Computed values

Compound & Symmetry & Theory & Result \\
\hline
Ga$_{2}$Al$_{4}$O$_{9}$ & P$\bar{3}$c1 & r²SCAN & elongation of the Wulff shape 1; particle flatness (Wulff model) 1.17; surface area fraction of the dominant form on the equilibrium crystal shape 36 %; weighted surface energy γ̄ (Wulff shape) 1.80 J/m²; E$_{form}$ (5 nm NP) -2.760 eV atom⁻¹; sphericity of the equilibrium crystal shape 0.941 \\
Y$_{5}$W$_{2}$O$_{12}$ & C2/m & r2SCAN+rVV10 & elongation of the Wulff shape 1.13; particle flatness (Wulff model) 1.22; surface area fraction of the dominant form on the equilibrium crystal shape 47 %; weighted surface energy γ̄ (Wulff shape) 1.451 J/m²; E$_{form}$ (5 nm NP) -3.264 eV atom⁻¹; sphericity of the equilibrium crystal shape 0.90 \\
Zr$_{5}$Pt$_{3}$ & P6$_{3}$/mcm & r²SCAN & elongation of the Wulff shape 1; particle flatness (Wulff model) 1.17; surface area fraction of the dominant form on the equilibrium crystal shape 23 %; weighted surface energy γ̄ (Wulff shape) 1.80 J/m²; E$_{form}$ (5 nm NP) -0.630 eV atom⁻¹; sphericity of the equilibrium crystal shape 0.98 \\
Cu3Mo2O10 & P21/c & r²SCAN & elongation of the Wulff shape 1.46; particle flatness (Wulff model) 2.45; surface area fraction of the dominant form on the equilibrium crystal shape 51 %; weighted surface energy γ̄ (Wulff shape) 0.30 J/m²; E$_{form}$ (5 nm NP) -1.317 eV atom⁻¹; sphericity of the equilibrium crystal shape 0.72 \\
CaLa$_{3}$Pt$_{2}$ & Pmc2$_{1}$ & r²SCAN & elongation of the Wulff shape 1.14; particle flatness (Wulff model) 1.2; surface area fraction of the dominant form on the equilibrium crystal shape 30 %; weighted surface energy γ̄ (Wulff shape) 0.738 J/m²; E$_{form}$ (5 nm NP) -0.702 eV atom⁻¹; sphericity of the equilibrium crystal shape 0.92 \\
rock-salt ScSe & Fm-3m & r²SCAN & elongation of the Wulff shape 1; particle flatness (Wulff model) 1; surface area fraction of the dominant form on the equilibrium crystal shape 100 %; weighted surface energy γ̄ (Wulff shape) 0.443 J/m²; E$_{form}$ (5 nm NP) -1.718 eV atom⁻¹ \\
Y$_{6}$Co$_{2}$In & Immm & r²SCAN & elongation of the Wulff shape 1.15; particle flatness (Wulff model) 1.01; surface area fraction of the dominant form on the equilibrium crystal shape 18 %; weighted surface energy γ̄ (Wulff shape) 1.154 J/m²; E$_{form}$ (5 nm NP) 0.004 eV atom⁻¹; sphericity of the equilibrium crystal shape 0.96 \\
Ta$_{3}$Nb$_{5}$ & P4/mmm & r²SCAN & elongation of the Wulff shape 1; particle flatness (Wulff model) 1; weighted surface energy γ̄ (Wulff shape) 2.405 J/m²; E$_{form}$ (5 nm NP) 0.344 eV atom⁻¹; sphericity of the equilibrium crystal shape 0.95 \\